## P3121 Te(10-10) on P3121 B2O3(01-11)
r2SCAN+rVV10 results
ideal work of separation (W_sep): 0.22 J/m2
shortest nearest-neighbor distance across the interface: 3.20 Å
interface dipole potential: 0.08 eV

## vanadium disilicide/silicon(110), with S segregation
r2SCAN with HSE06 band edges results
remark: this method failed its lab check
Schottky barrier height for electrons: 0.37 eV
Schottky barrier height for holes: 0.75 eV

## crystalline Hf3MoC4/a-HfSiO4 interface, with 2 interfacial O atoms per nm²
r2SCAN with HSE06 band edges results
remark: a learned potential made the glass; doubtful
Schottky barrier height for holes: 3.27 eV

## zirconium monosilicide/silicon(100), with Te segregation
DFT (r2SCAN) results
interface energy per unit area: 1.54 J/m2